First-principles data

| Crystal | Case | Method | Remark | Result |
|---|---|---|---|---|
| amorphous Ga-Zn mixed oxide with a molar Ga-to-Zn ratio of 2:1 | O atom (bonded to 2 Ga and 1 Zn at 1.82 to 1.89 Å), defect-free, melt-quenched sample 5 | LAK on r2SCAN geometries | such values missed their lab check; a learned potential made the glass | ¹⁷O quadrupole coupling constant (C_Q) 4.90 MHz |
| a-InGaZnO (In:Ga:Zn = 3:2:1) | O atom (bonded to 2 In, 1 Ga and 1 Zn; 2.73 Å from the defect) at interstitial H (charge -1; as H on metal; nearest metals Zn at 1.8 Å, In at 1.9 Å, Ga at 2.6 Å, Ga at 3.0 Å and In at 3.0 Å) | DFT-r2SCAN | such values missed their lab check; a learned potential made the glass; usually not the lowest form at this charge | ¹⁷O quadrupole coupling constant (C_Q) 2.73 MHz; quadrupolar asymmetry 0.48 |
| amorphous In-Ga mixed oxide with a molar In-to-Ga ratio of 3:1 | O atom (bonded to 3 In at 2.04 to 2.19 Å), defect-free, melt-quenched sample 7 | LAK on r2SCAN geometries | such values missed their lab check; a learned potential made the glass | ¹⁷O quadrupole coupling constant (C_Q) 4.39 MHz |
| a-InGaZnO (In:Ga:Zn = 1:4:1) | O atom (bonded to 1 In and 2 Ga; 2.64 Å from the defect) at interstitial H (charge +1; as a hydroxyl; nearest metals Zn at 2.4 Å, Ga at 2.5 Å, Ga at 2.5 Å, In at 2.7 Å and In at 2.8 Å) | DFT-r2SCAN | such values missed their lab check; a learned potential made the glass | ¹⁷O quadrupole coupling constant (C_Q) 5.51 MHz; quadrupolar asymmetry 0.17 |
| amorphous In-Zn mixed oxide with a molar In-to-Zn ratio of 5:1 | O atom (neighbours Zn at 2.12 Å (which has 5 O), In at 2.13 Å (5 O), In at 2.14 Å (5 O), In at 2.21 Å (5 O); 2.67 Å from the defect) at interstitial H (charge -1; as H on metal; nearest metals In at 1.9 Å, In at 1.9 Å, In at 3.2 Å, In at 3.2 Å and In at 3.5 Å) | DFT-r2SCAN | such values missed their lab check; a learned potential made the glass; usually not the lowest form at this charge; includes a lasting rearrangement of the glass | ¹⁷O quadrupole coupling constant (C_Q) 2.82 MHz; quadrupolar asymmetry 0.49 |
| a-InGaZnO (In:Ga:Zn = 2:3:1) | O atom (bonded to 1 In and 2 Ga; 2.52 Å from the defect) at an O vacancy holding two H (charge +2; as one H on metal and a hydroxyl; the missing O was bonded to 2 In and 1 Ga; nearest metals Ga at 1.8 Å, In at 2.1 Å, In at 2.5 Å, Ga at 2.9 Å and Zn at 3.1 Å) | LAK on r2SCAN geometries | such values missed their lab check; a learned potential made the glass | ¹⁷O quadrupole coupling constant (C_Q) 5.75 MHz |
| amorphous Ga2O3 | O atom (bonded to 3 Ga; 3.90 Å from the defect) at an O vacancy (charge +2; the missing O was bonded to 3 Ga; nearest metals Ga at 1.6 Å, Ga at 2.0 Å, Ga at 2.1 Å, Ga at 3.6 Å and Ga at 3.6 Å) | DFT-r2SCAN | such values missed their lab check; a learned potential made the glass; includes a lasting rearrangement of the glass | ¹⁷O quadrupole coupling constant (C_Q) 2.90 MHz; quadrupolar asymmetry 0.08 |
| amorphous In-Ga mixed oxide with a molar In-to-Ga ratio of 2:1 | O atom (bonded to 2 In and 2 Ga; 3.95 Å from the defect) at interstitial H (charge +1; as a hydroxyl; nearest metals Ga at 2.5 Å, In at 2.7 Å, In at 2.8 Å, Ga at 3.1 Å and In at 3.1 Å) | HSE06 on r2SCAN geometries | such values missed their lab check; a learned potential made the glass; includes a lasting rearrangement of the glass | ¹⁷O quadrupole coupling constant (C_Q) 1.33 MHz |
| amorphous Ga-Zn mixed oxide with a molar Ga-to-Zn ratio of 5:1 | O atom (bonded to 3 Ga; to 4 Ga without the defect; 3.62 Å from the defect) at interstitial H (charge +1; as a hydroxyl; nearest metals Ga at 2.5 Å, Ga at 2.6 Å, Ga at 2.6 Å, Ga at 2.7 Å and Ga at 3.3 Å) | HSE06 on r2SCAN geometries | such values missed their lab check; a learned potential made the glass; includes a lasting rearrangement of the glass | ¹⁷O quadrupole coupling constant (C_Q) 4.25 MHz |
| amorphous In-Ga-Zn oxide (In:Ga:Zn = 2:1:2) | O atom (bonded to 1 In and 3 Zn; to 2 In and 2 Zn without the defect; 3.61 Å from the defect) at an O vacancy (charge +2; the missing O was bonded to 1 In and 3 Zn; nearest metals Zn at 1.9 Å, Zn at 2.4 Å, Zn at 2.4 Å, In at 2.6 Å and Zn at 3.1 Å) | DFT-r2SCAN | such values missed their lab check; a learned potential made the glass | ¹⁷O quadrupole coupling constant (C_Q) 3.26 MHz; quadrupolar asymmetry 0.45 |
| amorphous In-Ga mixed oxide with a molar In-to-Ga ratio of 1:5 | O atom (bonded to 3 Ga at 1.86 to 2.20 Å), defect-free, melt-quenched sample 8 | LAK on r2SCAN geometries | such values missed their lab check; a learned potential made the glass | ¹⁷O quadrupole coupling constant (C_Q) 3.15 MHz |
| amorphous InGaZnO4 (cooled at 3 K/ps) | O atom (bonded to 2 In and 1 Ga; 3.99 Å from the defect) at an O vacancy with one H 3.7 Å away (charge -1; as H on metal; the missing O was bonded to 1 In, 1 Ga and 2 Zn; the metals nearest to the vacant site are Ga at 1.2 Å, Ga at 1.7 Å, Ga at 2.8 Å, Zn at 3.0 Å and In at 3.3 Å) | DFT-r2SCAN | such values missed their lab check; a learned potential made the glass; it may ionize in a larger cell; metals trap two of the electrons, and in HSE06 such forms are almost never as stable as charge +1 | ¹⁷O quadrupole coupling constant (C_Q) 4.74 MHz; quadrupolar asymmetry 0.05 |
| amorphous Ga-Zn oxide (Ga:Zn = 1:1) | O atom (bonded to 2 Ga and 2 Zn at 1.84 to 2.22 Å), defect-free, quenched sample 7 | r2SCAN with semicore states | such values missed their lab check; a learned potential made the glass | ¹⁷O quadrupole coupling constant (C_Q) -4.10 MHz |
| a-InGaZnO (In:Ga:Zn = 1:2:1) | O atom (bonded to 2 Ga and 1 Zn; 3.51 Å from the defect) at interstitial H (charge +1; as a hydroxyl; nearest metals Ga at 2.4 Å, Zn at 2.6 Å, Ga at 2.7 Å, Ga at 3.3 Å and In at 3.4 Å) | HSE06 on r2SCAN geometries | such values missed their lab check; a learned potential made the glass | ¹⁷O quadrupole coupling constant (C_Q) 4.73 MHz |
| amorphous In-Ga mixed oxide with a molar In-to-Ga ratio of 1:1 | O atom (bonded to 1 In and 3 Ga; to 1 In and 2 Ga without the defect; 2.61 Å from the defect) at interstitial H (charge -1; as H on metal; nearest metals Ga at 1.7 Å, Ga at 2.0 Å, In at 3.1 Å, In at 3.1 Å and In at 3.3 Å) | DFT-r2SCAN | such values missed their lab check; a learned potential made the glass; usually not the lowest form at this charge | ¹⁷O quadrupole coupling constant (C_Q) 3.96 MHz; quadrupolar asymmetry 0.44 |
| amorphous In-Zn mixed oxide with a molar In-to-Zn ratio of 1:2 | O atom (bonded to 2 In and 2 Zn; 2.94 Å from the defect) at interstitial H (charge +1; as a hydroxyl; nearest metals Zn at 2.4 Å, Zn at 2.5 Å, Zn at 2.5 Å, In at 2.6 Å and Zn at 2.6 Å) | HSE06 on r2SCAN geometries | such values missed their lab check; a learned potential made the glass | ¹⁷O quadrupole coupling constant (C_Q) 2.06 MHz |
| amorphous In-Zn oxide (In:Zn = 2:1) | O atom (bonded to 3 In and 1 Zn at 2.11 to 2.26 Å), defect-free, quenched sample 7 | r2SCAN with semicore states | such values missed their lab check; a learned potential made the glass | ¹⁷O quadrupole coupling constant (C_Q) 2.64 MHz |
| amorphous In-Ga mixed oxide with a molar In-to-Ga ratio of 1:2 | O atom (bonded to 3 Ga; 3.12 Å from the defect) at interstitial H (charge +1; as a hydroxyl; nearest metals Ga at 2.5 Å, Ga at 2.7 Å, Ga at 2.7 Å, In at 2.7 Å and Ga at 3.3 Å) | HSE06 on r2SCAN geometries | such values missed their lab check; a learned potential made the glass | ¹⁷O quadrupole coupling constant (C_Q) 6.69 MHz |
| amorphous Ga-Zn mixed oxide with a molar Ga-to-Zn ratio of 1:2 | O atom (bonded to 4 Zn; 3.20 Å from the defect) at interstitial H (charge +1; as a hydroxyl; nearest metals Zn at 2.4 Å, Ga at 2.4 Å, Zn at 2.5 Å, Zn at 2.7 Å and Ga at 2.9 Å) | LAK on r2SCAN geometries | such values missed their lab check; a learned potential made the glass | ¹⁷O quadrupole coupling constant (C_Q) 2.18 MHz |